compound	space group	system	theory	remark	result
Mo	Im-3m	surface step with line direction [-111] on the (211) plane, unreconstructed, one layer high, from the vicinal (523) surface with terraces 11.1 Å wide	r2SCAN+rVV10 on rescaled PBEsol geometries	such dipoles came out smaller than the few measured ones	step-induced dipole moment μ per edge repeat (μ > 0 lowers the work function) -0.043 D
TaNi2Te2	Pnma	r2SCAN structure, axes b < a < c	DFT-HSE06	without dispersion, so weakly bound layers or chains may lie too far apart	mean Fermi velocity vF 5.41 ×10⁵ m/s
surface reaction AlH(CH₃)₂* + TiI₄* → AlH(CH₃)₂I* + TiI₃* on the Al-terminated γ-TiAl(110) surface	-	-	harmonic transition-state theory on r2SCAN+rVV10//rev-vdW-DF2	the same calculation in rev-vdW-DF2 missed its lab check on barriers; an adsorbate has partly split; the energy of spin polarization is rev-vdW-DF2's; close to its periodic image, so may depend on the cell's size; only an estimate, as no saddle converged; the slab's lower magnetic state isn't used	log10 of the backward rate constant in site⁻¹ s⁻¹ at 300 °C and unit coverages -0.1
amorphous In-Ga oxide (In:Ga = 3:1)	-	O atom (neighbours In at 2.15 Å (which has 5 O), In at 2.16 Å (5 O), In at 2.30 Å (6 O), In at 2.33 Å (6 O); 1.95 Å from the defect) at an O vacancy (charge +2; the missing O was bonded to 4 In; nearest metals In at 2.0 Å, In at 2.2 Å, In at 2.3 Å, In at 3.0 Å and Ga at 3.2 Å)	r2SCAN ΔSCF	not checked against measurements; a learned potential made the glass; without the cell's charged background, about 0.2 eV higher per unit of positive charge	O 1s chemical shift in binding energy, referenced to the average of all O sites in the defect-free film 0.32 eV
zinc-blende InAs	F-43m	Sc_In, neutral	DFT-r2SCAN	-	scandium–arsenic distance for the 4 closest arsenic neighbors 2.64 Å
bare (110)-oriented tungsten surface	-	Si atom (bonded to 4 F, and to W of the surface) of intact adsorbed SiF4, coverage 0.88 per nm²	PBEsol ΔSCF on r2SCAN+rVV10 geometries	not checked against measurements; partly dissociated, with a bond stretched by over 18%; at best metastable, as a reacted form is lower	XPS chemical shift of Si 2p3/2 vs. Si bonded to 4 F in SiF₄(g) (adsorbate-free surface work function added) -4.82 eV
reaction 3 Rh(acac)3(g) + 4 SiH4(g) → Rh3Si4(s) + 9 CH3CCH(g) + 63/8 CH2CO(g) + 9/4 CO2(g) + 8 H2(g) + 45/8 H2O(g)	-	acac: acetylacetonate	optB88-vdW//rev-vdW-DF2	this method missed its lab check, putting depositions too far uphill	reaction energy (electronic) 23.48 eV; Gibbs reaction energy at 200 °C, all gases at 1 bar each 1.56 eV; Gibbs reaction energy at 300 °C, all gases at 1 bar each -2.51 eV; Gibbs reaction energy at 400 °C, all gases at 1 bar each -6.58 eV
dried amorphous SiO₂ substrate with exposed, strained silicon sites and 1.4 × 10¹⁴ free OH groups per cm²	-	C atom (bonded to 3 C) of intact adsorbed benzaldehyde, coverage 0.69 per nm²	r2SCAN ΔSCF on r2SCAN+rVV10 geometries	not checked against measurements; one small patch, and a learned potential made the glass; the surface is metastable, as it has a lower form; at best metastable, as a reacted form is lower	core-level C 1s binding-energy shift (relative to C bonded to 3 C in gaseous benzaldehyde) 0.83 eV; initial-state part of the C 1s shift (relative to C bonded to 3 C in gaseous benzaldehyde) 1.50 eV; final-state (screening) part of the C 1s shift (relative to C bonded to 3 C in gaseous benzaldehyde) -0.67 eV
reaction [Ni(C₂HO₄)(H₂O)₅]⁺ ⇌ [Ni(C₂O₄)(H₂O)₄] + H₂O + H⁺ in aqueous solution	-	ligand, in any protonation state: oxalate	r2SCAN-D4/SMD//B3LYP-D4 with no outer waters and a literature proton hydration energy	the same calculation in ωB97M-V/SMD missed its lab check; the method's mean absolute error on like measurements is 4.0 log units	acid dissociation constant (pKa) at 25 °C -1.3
free pair of neutral nickel and krypton atoms	-	lowest electronic state found, relative to the separate atoms	scalar-relativistic Hartree-Fock	not checked against measurements	interatomic potential at 2 Å 3.629 eV; interatomic potential at 2.2 Å 2.229 eV; interatomic potential at 2.4 Å 1.442 eV; interatomic potential at 2.6 Å 0.959 eV; interatomic potential at 2.8 Å 0.643 eV
InGaZnO₄ (amorphous, quench rate = 3 K/ps)	-	O atom (bonded to 1 In, 1 Ga and 2 Zn; 2.76 Å from the defect) at an O vacancy (charge +2; the missing O was bonded to 1 In, 1 Ga and 2 Zn; nearest metals Zn at 2.1 Å, Zn at 2.3 Å, In at 2.5 Å, Zn at 3.0 Å and Ga at 3.1 Å)	LAK on r2SCAN geometries	such values missed their lab check; a learned potential made the glass; includes a lasting rearrangement of the glass	¹⁷O quadrupole coupling C_Q (eQV_zz/h) -2.16 MHz
anatase TiO₂ co-doped with 1 Ba on Ti and 2 F on O sites per 8 formula units	-	lowest arrangement found, stress-free, space group P-42m, the ideal anatase cell's axes a ≤ b, single domain at 0 K and fixed strain	DFT (LDA)	the same calculation in r2SCAN+rVV10 missed its lab check	average static dielectric constant 35.1; static relative permittivity along the a axis 41.2; static κ along the b axis 41.2; zero-frequency relative permittivity for E ∥ c 22.9